Simulation summary

When tetragonal silver lithium fluoride AgLi2F3 (space group I4/mmm) is calculated with PET-MAD-S 1.6 (machine-learned potential), the cell volume per atom is 11.7 Å3/atom. We ran DFT (PBEsol) on TaNb5N6 (space group Pmm2) (+1% biaxial strain in the (100) plane, other dimensions held) and found that its strain energy per atom is 4.797 meV/atom and its mean in-plane stress (negative in compression) is 8.039 GPa. When tetragonal sodium silver chloride NaAgCl2 (space group P4/mmm) is calculated with WC, the cell volume per atom is 20.8 Å3/atom. We ran SCAN on cubic CoTi intermetallic (space group Pm-3m) (remark: not the ground state) and found that its average DOS within approximately ±0.2 eV of the Fermi level is 0.557 states/eV per atom, its spin polarisation in the vicinity of the Fermi level is 54.94 % and its maximum site-projected spin moment is 1.383 μB. When WReS3Se (space group P3m1) is calculated with PBE+D3(BJ), the a-axis lattice constant is 3.139 angstrom, the length of lattice vector c is 12.43 angstrom, the volumetric mass density is 8.531 g/cm³ and the ⟨dNN⟩ is 2.422 angstrom. We ran DFT (PBE) on orthorhombic strontium hafnium lead oxide Sr3HfPb2O9 (space group Cmmm) and found that its me* is 0.21 m_0. When monoclinic tungsten molybdenum oxide WMoO6 (space group Pm) (-1.2% uniaxial strain along [010]) is calculated with rVV10, the lowest zone-centre optic mode frequency (negative when imaginary) is 80.59 1/cm. We ran DFT (PBE) on rhombohedral zinc gold aluminum oxide ZnAuAlO4 (space group R3m) and found that its computed electronic band gap is 0.00 eV.